{"compound": "SnInAgMg", "space_group": "P3m1", "system": "cell parameters taken from MgPdInSn", "method": "r2SCAN", "basal-plane ρλ [10⁻¹⁶ Ω m²]": 16.19, "ρλ along the c-axis [10⁻¹⁶ Ω m²]": 18.48}
{"compound": "Ga₃InNAs₃", "space_group": "Pm", "method": "HSE06", "remark": "without LO-TO splitting", "highest optical phonon frequency at Γ [1/cm]": 557}
{"compound": "AgSn2", "space_group": "C2/m", "method": "mBEEF", "atomic volume [A^3/atom]": 23.2}
{"compound": "Al3GaPAsSb2", "space_group": "Amm2", "method": "r2SCAN", "m_h* (harmonic average over directions) [mₑ]": 0.203, "maximum phonon frequency at Γ (simulation cell) [1/cm]": 381.0, "energy of mixing ΔE_mix (reference states: Ga₄PAsSb₂ and Al₄PAsSb₂, both in space group Amm2) [meV atom⁻¹]": 6.663}
{"compound": "D022 NbAl3", "space_group": "I4/mmm", "method": "HSE06", "atomic volume [A^3/atom]": 15.7}
{"compound": "Ga₃InP₂Sb₂", "space_group": "Pm", "system": "-3% [100] uniaxial strain", "method": "HSE06", "remark": "without LO-TO splitting", "highest optical phonon frequency at Γ [1/cm]": 353}
{"compound": "Cd₃Se₂Te", "space_group": "P3m1", "system": "biaxially strained by +1.5% in the (0001) plane", "method": "bond-order (force field)", "wavenumber of the lowest-lying optical phonon at the Brillouin zone centre (negative if imaginary) [1/cm]": 27.67}
{"compound": "InAlCd₄Sr₂Si₂", "space_group": "C2", "system": "at p = 1 GPa", "method": "OFR2", "theoretical VBM–CBM gap [eV]": 0.00}
{"compound": "HgAg₂SiS₂Se₂", "space_group": "Fmm2", "method": "SCAN", "remark": "doubtful: it includes the strain energy of another functional's geometry", "ΔH_f [eV atom⁻¹]": -0.33}
{"compound": "PbZn3TeSe3", "space_group": "Pm", "method": "HSE06", "ΔH_f [eV atom⁻¹]": -0.63}
{"compound": "PdNb", "space_group": "P4/mmm", "method": "PBEsol", "atomic volume [A^3/atom]": 15.7}
{"compound": "RbAlSe2", "space_group": "I4/mcm", "method": "r2SCAN", "ΔH_f [eV atom⁻¹]": -1.32}